* P63mc CdSe(11-20) on Fm-3m Li3Sb(100): r2SCAN+rVV10 interfacial work of separation 0.817 J/m², shortest film–substrate distance 2.36 Å, interface dipole 1.91 eV
* MgB₄ (001) grown on Bi₂TeO₆ (110): r2SCAN+rVV10 with HSE06 band edges VBO (film − the substrate) 3.06 eV, CBO (film − the substrate) 0.767 eV
* SrGa₄ (103) on a BaAl₂Te₄ (100) substrate: r2SCAN+rVV10 shortest film–substrate distance 3.01 Å, interface dipole 0.0284 eV
* Cu (100)/ScF₃ (100) interface: r2SCAN+rVV10 with HSE06 band edges (remark: this method failed a lab check: a barrier's change between two metals on one substrate) E_c − E_F at the interface 1.69 eV, E_F − E_v at the interface 7.10 eV
* Zr₂N₂S (0001) on a GdVO₄ (100) substrate: r2SCAN+rVV10 interfacial work of separation 1.08 J/m², shortest film–substrate distance 2.13 Å, interface dipole 0.162 eV
* K₂Te (111) grown on Cu₂O (111): r2SCAN+rVV10 with HSE06 band edges VBO (film − the substrate) -0.687 eV, CBO (film − the substrate) 0.142 eV
* vertical MoTeSe/PdSe₂ heterostructure of monolayers: HSE06 with r2SCAN's spin-orbit shift theoretical bandgap of the bottom layer 2.25 eV, theoretical bandgap of the top layer 1.59 eV
* HoAs (100) on an As₂S₃ (010) substrate: r2SCAN+rVV10 shortest film–substrate distance 2.84 Å, interface dipole -0.243 eV
* Al (111)/Te₂O₅ (001) interface: r2SCAN+rVV10 with HSE06 band edges (remark: this method failed a lab check: a barrier's change between two metals on one substrate) E_c − E_F at the interface 1.06 eV, E_F − E_v at the interface 2.28 eV
* YCuO₂ (101̄0) grown on InN (101̄0): r2SCAN+rVV10 with HSE06 band edges VBO (film − the substrate) 0.348 eV, CBO (film − the substrate) 3.59 eV
* V₂AlC (0001)/trigonal La₂O₃ (0001) interface: r2SCAN+rVV10 with HSE06 band edges (remark: this method failed a lab check: a barrier's change between two metals on one substrate) E_c − E_F at the interface 0.810 eV, E_F − E_v at the interface 4.46 eV
* P63mc CdS(11-20) on Fddd Sc2Te3(001): r2SCAN+rVV10 with HSE06 band edges VBO (film − the substrate) -1.99 eV, CBO (film − the substrate) -0.126 eV
* GaSb/In0.8125Ga0.1875As0.375Sb0.625 on GaSb(001): HSE06+SOC (remark: a layer has next to no gap) CBO (second layer − the first layer) -0.575 eV, VBO (first layer − the second layer) 0.0211 eV, theoretical bandgap of the first layer 0.589 eV, theoretical bandgap of the second layer 0.0352 eV
* vertical CaFI/SnSe₂ heterostructure of monolayers: r2SCAN+rVV10 with HSE06 band edges CBO (top layer − the bottom layer) 3.25 eV
* Fm-3m Pt(111) on Fd-3m LaRh2(111): r2SCAN+rVV10 shortest film–substrate distance 2.67 Å
* In₀.₁₂₅Al₀.₈₇₅As₀.₆₂₅P₀.₃₇₅–Ga₀.₇₅Al₀.₂₅As heterointerface on a (001) GaAs substrate: HSE06+SOC CBO (second layer − the first layer) 0.135 eV, VBO (first layer − the second layer) -0.493 eV, theoretical bandgap of the first layer 1.98 eV, theoretical bandgap of the second layer 1.62 eV
* cubic CdS (110) grown on Sr₂Ta₂O₇ (010), coincidence cell 2: r2SCAN+rVV10 with HSE06 band edges VBO (film − the substrate) 1.40 eV, CBO (film − the substrate) -0.850 eV
* ZrMo₂ (110) on a Cr (110) substrate: r2SCAN+rVV10 interfacial work of separation 4.35 J/m², shortest film–substrate distance 2.62 Å, contact potential difference Φ(film) − Φ(substrate) -0.574 eV
* CaS (100) on a Cs₂Se₃ (010) substrate: r2SCAN+rVV10 interfacial work of separation 0.352 J/m², shortest film–substrate distance 3.25 Å, interface dipole 1.30 eV
* InAs–GaSb₀.₉₃₇₅As₀.₀₆₂₅ heterointerface on a (001) InAs substrate: HSE06+SOC CBO (second layer − the first layer) 0.802 eV, VBO (first layer − the second layer) -0.555 eV, theoretical bandgap of the first layer 0.300 eV, theoretical bandgap of the second layer 0.548 eV
* Mg₀.₇₅Zn₀.₂₅Se–Cd₀.₈₇₅Hg₀.₁₂₅S heterointerface on a (001) InP substrate: HSE06+SOC CBO (second layer − the first layer) -1.16 eV, VBO (first layer − the second layer) -0.111 eV, theoretical bandgap of the first layer 3.11 eV, theoretical bandgap of the second layer 1.84 eV
* GaN–In₀.₃₁₂₅Al₀.₁₈₇₅Ga₀.₅N heterointerface on a (101̄0) In₀.₂₅Ga₀.₇₅N substrate: HSE06+SOC (remark: this method failed a lab check: barrier for holes) VBO (first layer − the second layer) 0.0140 eV
* Cu (111)–tetragonal zirconia-structured HfO₂ (101) interface: r2SCAN+rVV10 (remark: this method failed a lab check: a work of adhesion's change between two substrates) interfacial work of separation 0.900 J/m², metal–substrate work of adhesion W_a (not exceeding 2σ_metal) 0.903 J/m², contact angle (CA) 121 °
* Cd₀.₂₅Mg₀.₇₅S₀.₀₆₂₅Te₀.₉₃₇₅–MgTe heterointerface on a (001) CdTe substrate: HSE06+SOC CBO (second layer − the first layer) 0.380 eV, VBO (first layer − the second layer) 0.191 eV, theoretical bandgap of the first layer 2.36 eV, theoretical bandgap of the second layer 2.93 eV